Calculated properties

At the r²SCAN on r²SCAN+rVV10 geometries level, a free-standing (101) film of 6 cation layers cut from tetragonal (P42/nmc) ZrO2 (indexed on a 3.6 × 3.6 × 5.2 Å cell, bare, doped with 1 Hf for Zr per 45 Å² cell, dopants in the outermost cation layer) (remark: the same calculation in r2SCAN+rVV10 missed its lab check) shows a segregation energy from the film's middle (negative if favorable) of 0.104 eV per Hf.